First-principles data

r²SCAN+D4 gives Ra2P(0001) (P-3m1) a surface energy of 0.2 J/m².

BEEF-vdW predicts that FePtP6 (C2/m) has a density of 5.76 g/cm³, an energy above competing phases of 3 meV/atom and a states at Fermi level of 0.02 per eV per atom.

RPBE predicts that Sr3NiCu2(010) (Cmcm) has an adsorption energy of H by RPBE of -0.36 eV, an adsorption energy of N2 by RPBE of -0.27 eV and an adsorption energy of H less that of N2 by RPBE of -0.10 eV.

r²SCAN+rVV10 gives 1T-NbTe2 (P-3m1) (remark: the magnetic order is undecided) a net magnetic moment of 0.0 μB per atom.

r2SCAN predicts that ReAu3AlSi (P4/nmm) has a formation energy of -0.3 eV per atom.

r2SCAN gives PtRhO2 (R-3m) a density of 11.53 g/cm³, an energy above competing phases of 6 meV/atom, a cohesive energy of 4.89 eV/atom and a states at Fermi level of 0.09 per eV per atom.

r2SCAN gives Li4Ag11Al (I4/mmm) a density of 7.88 g/cm³, an energy above competing phases of 18 meV/atom, a cohesive energy of 2.71 eV/atom and a states at Fermi level of 0.27 per eV per atom.

r²SCAN+rVV10 predicts that MnIn31As31Te (R3m) has a formation energy of -0.4 eV per atom.

r2SCAN gives CaTa2O4 (P-6m2) a density of 8.83 g/cm³ and a cohesive energy of 7.02 eV/atom.

r²SCAN+rVV10 gives Na4LiF5 (I4/m) (face: (0 0 1)) a mean surface energy of the equilibrium shape of 0.43 J/m², a share of the equilibrium shape on its main form of face of 66 %, a flatness of the equilibrium shape of 1.01, an elongation of the equilibrium shape of 1, a sphericity of the equilibrium shape of 0.81 and a formation energy of a 5 nm particle of -2.950 eV per atom.

r²SCAN, from the Fermi surface gives TiTaAl2 (P4/mmm) a mean plasma frequency of 5.59 eV.

r2SCAN gives MgPt4Sn7(211) (P-43m) a surface energy of 0.9 J/m².

r²SCAN+rVV10 gives Ce2TeI2 (R-3m) a density of 5.84 g/cm³, an energy above competing phases of -2 meV/atom, a cohesive energy of 4.43 eV/atom and a states at Fermi level of 0.88 per eV per atom.

RPBE predicts that the (100) surface of Ba4ZnO (Cmcm) has an adsorption energy of N by RPBE of -1.01 eV.

DD-r²SCANH with spin-orbit coupling gives Lu8Si4O19(O2) (P1) an excess of the least direct gap over the band gap by DD-r2SCANH of 0.11 eV.

r2SCAN gives TlBaSnTaO6(111) (F-43m) (remark: may be polar) a surface energy of 1.1 J/m².

r²SCAN+rVV10 gives RbPrSe4 (P4/nbm) a density of 5.12 g/cm³ and an energy above competing phases of -10 meV/atom.

r2SCAN gives Ta3CrC4 (Pm-3m) (remark: the magnetic order is undecided) a largest atomic moment of 2.25 μB, a magnetisation of 0.31 T, a size of the spin polarisation at Fermi level of 5 % and a lead of parallel spins over the best other order of 6 meV per magnetic atom.

vdW-DF-cx predicts that BiSbSeS2 (Pnma) has a volume of 25 Å³ per atom.

r²SCAN+rVV10 predicts that CsLa3Al2Si2Te2 (R-3m) has a volume of 30 Å³ per atom.

r2SCAN gives Zn2BeS3 (Cmc21) a shear modulus of 42 GPa and a Young's modulus of 107 GPa.

DD-RSH-CAM with spin-orbit coupling gives BaHfN2 (Pna2_1) a calculated excess of the least direct gap over the band gap by DD-RSH-CAM of 0.00 eV.

HSE06 predicts that KTiO2(OH)·H2O (P1) has a volume of 13 Å³ per atom.

r2SCAN gives a neutral oxygen monovacancy in HfAs2O7 (hafnium pyroarsenate) (P2_1) a change of the net moment by a vacancy of 0.00 μB.

r2SCAN gives NiAg6Au17 (Immm) (remark: the magnetic order is undecided) a net magnetic moment of 0.0 μB per atom.

r²SCAN+rVV10 predicts that CsTa4Ni20Cu4Te4 (P4/mmm) has a formation energy of -0.3 eV per atom.

r2SCAN predicts that MnAs2 (Pnnm) has a largest atomic moment of 3.28 μB, a magnetisation of 0.00 T, a size of the spin polarisation at Fermi level of 0.00 % and a lead of parallel spins over the best other order of -32.4 meV per magnetic atom.

HSE06 gives Mg4Sc5In3S16 (P1) a calculated band gap of 1.9 eV.

HSE06 predicts that YBi2ScO8 (P2/c) has a calculated least direct gap of 2.56 eV and a calculated band gap with spin-orbit coupling of 2.60 eV.

r²SCAN+rVV10 gives Ga5SbAs4 (I-4) a formation energy of -0.4 eV per atom.

r²SCAN+U gives Cu2Mn3O8 (C2/m) (remark: the magnetic order is undecided) a net magnetic moment of 0.0 μB per atom.

HSE06 predicts that K2HfZr3N6 (Amm2) has a calculated least direct gap of 2.24 eV and a calculated band gap with spin-orbit coupling of 2.19 eV.